Computed values

crystal, case, method, internuclear distance of the ruthenium-hydrogen bond [Å], shortest Ru–Al bond [Å], distance from Ru to its farthest bonded Al neighbor [Å], lower end of the Ru–Ru bond-length range [Å], maximum Ru–Ru bond length [Å]
bare RuAl (110) substrate, "surface Ru atom (bonded to H, 6 Al and 4 Ru; level with the adsorbate-free surface's top heavy atom) beside intact adsorbed SiMe3(NMe2), coverage 1.00 per nm²", r2SCAN+rVV10, 2.07, 2.58, 2.59, 2.98, 3.03